DFT results

## yttrium scandium indium nitride (YScIn$_4$N$_6$) (C2/m)
HSE06 results
remark: doubtful: it includes the strain energy of another functional's geometry
excess enthalpy over a mechanical mixture of Immm ScIn$_2$N$_3$ and Immm YIn$_2$N$_3$: 2.976 meV atom⁻¹